When the reaction Co(CH2CCH2)* → Co* + CH2CCH2* on Co(0001) is calculated with rev-vdW-DF2 (remark: the program warned about an electronic state), the Co–C distance in the transition state, breaking bond is 2.80 Å, the imaginary frequency of the transition state (magnitude, rigid slab) is 47 cm⁻¹, the net Bader charge on the adsorbate in the activated complex is -0.53 e and the ZPE correction to the forward barrier is 0.00 eV.

When the reaction Co(CH2CHCH2)* → Co* + CH2CHCH2* on Co/Si-terminated CoSi(100) precovered with 15.4 Si per nm² (1.17 nm² cell) is calculated with rev-vdW-DF2 (remark: the surface itself rearranges; the layer rearranges into a higher form than its reference, and a lower one may exist), the Co–C distance in the transition state, breaking bond is 2.75 Å, the imaginary frequency of the transition state (magnitude, rigid slab) is 128 cm⁻¹, the net Bader charge on the adsorbate in the activated complex is -0.96 e and the ZPE correction to the forward barrier is -0.02 eV.